Simulation summary

Compound, System, Method, Remark, "ΔE_removal at the most favorable site found, with any ligands drawn from the surface [eV]"
"initially bare Si(100), with buckled dimers (p(2×2)), after adsorbing 5.1 F per nm²", "removal of one surface atom as SiF4(g), 1.18 nm² cell", rev-vdW-DF2//r2SCAN+rVV10, not checked against measurements; an upper bound, 3.78
"O-covered Pt(111) at a coverage of 15.0 O atoms/nm², starting from the clean surface", "removal of one surface atom as PtO2(g), surface unit cell of 0.80 nm²", RPBE//r2SCAN+rVV10, "not checked against measurements; a rebuilt layer, which a real surface needn't reach; an upper bound", 1.98
"initially bare GaN(10-10), after adsorbing 9.1 HCl per nm²", "removal of one surface atom as NH3(g), 0.99 nm² cell", rev-vdW-DF2//r2SCAN+rVV10, "not checked against measurements; a rebuilt layer, which a real surface needn't reach; an upper bound", 0.74
"initially bare Ge(100), with buckled dimers (p(2×2)), after adsorbing 1.6 F per nm²", "removal of one surface atom as GeF2(g), 1.28 nm² cell", rev-vdW-DF2//r2SCAN+rVV10, not checked against measurements; an upper bound, 2.33
rearranged OH-terminated amorphous Al2O3 after adsorption of 3.6 HCl/nm², "removal of one surface atom as AlCl3(g), surface unit cell of 1.11 nm²", HSE06//r2SCAN+rVV10, "not checked against measurements; a rebuilt layer, which a real surface needn't reach; an upper bound; one patch of a glass that a learned potential made", 2.62
F-bearing a-HfO2 + 1.7 HF(ads)/nm² in a rearranged geometry, "removal of one surface atom as HfF4(g), surface unit cell of 1.20 nm²", r2SCAN+rVV10, "not checked against measurements; a rebuilt layer, which a real surface needn't reach; an upper bound; one patch of a glass that a learned potential made", 4.25
"initially bare Ir(111), after adsorbing 15.7 Br per nm²", "removal of one surface atom as IrBr3(g), 0.76 nm² cell", r2SCAN+rVV10, "not checked against measurements; a rebuilt layer, which a real surface needn't reach; an upper bound", 3.84
"Si0.5Ge0.5(100)-(2×1), with one H on each dimer atom, after replacing 3.3 H per nm² by I", "removal of one surface atom as GeI(g), 1.23 nm² cell", RPBE//r2SCAN+rVV10, not checked against measurements; an upper bound; one random arrangement of the alloy, 3.96
"Cl-covered Ag(111) at a coverage of 10.4 Cl atoms/nm², starting from the clean surface", "removal of one surface atom as Ag(g), surface unit cell of 0.86 nm²", RPBE//r2SCAN+rVV10, "not checked against measurements; a rebuilt layer, which a real surface needn't reach; an upper bound", 2.08
otherwise bare amorphous InGaZnO4 slab carrying 7.7 adsorbed HF per nm², "removal of one surface atom as H2O(g), surface unit cell of 1.16 nm²", RPBE//r2SCAN+rVV10, "not checked against measurements; a rebuilt layer, which a real surface needn't reach; an upper bound; one patch of a glass that a learned potential made", 0.39
"Mo(110)-(2×1)-O (0.5 ML, threefold hollow sites) after adsorption of 10.7 F atoms/nm²", "removal of one surface atom as MoF3(g), surface unit cell of 1.12 nm²", rev-vdW-DF2//r2SCAN+rVV10, "not checked against measurements; a rebuilt layer, which a real surface needn't reach; an upper bound", 2.43
"fluorinated bixbyite In2O3(111), with 3.4 bridging F per nm², after replacing 2.3 O per nm² by 2 F each", "removal of one surface atom as InF3(g), 1.78 nm² cell", HSE06//r2SCAN+rVV10, "not checked against measurements; a rebuilt layer, which a real surface needn't reach; an upper bound", 4.43
initially clean diamond(100)-(2×1) with symmetric dimers after adsorption of 23.7 H atoms per nm², "removal of one surface atom as CH2(g), surface unit cell of 1.01 nm²", RPBE//r2SCAN+rVV10, "not checked against measurements; a rebuilt layer, which a real surface needn't reach; an upper bound; r2SCAN+rVV10's magnetism here may be an artefact", 3.88
"rearranged form of amorphous SiO2 with F, after replacing 0.7 O per nm² by 2 F each", "removal of one surface atom as SiF4(g), 1.45 nm² cell", rev-vdW-DF2//r2SCAN+rVV10, not checked against measurements; an upper bound; one patch of a glass that a learned potential made, 3.54
surface-hydroxylated m-ZrO2(-111) having 4.5 bridging hydroxyls (OH) per nm² and then taking up 1.5 HCl/nm², "removal of one surface atom as H2O(g), surface unit cell of 1.33 nm²", rev-vdW-DF2//r2SCAN+rVV10, "not checked against measurements; a rebuilt layer, which a real surface needn't reach; an upper bound", 1.07
"F-covered Ru(0001) at a coverage of 15.9 F atoms/nm², starting from the clean surface", "removal of one surface atom as RuF5(g), surface unit cell of 0.76 nm²", rev-vdW-DF2//r2SCAN+rVV10, not checked against measurements; an upper bound, 3.48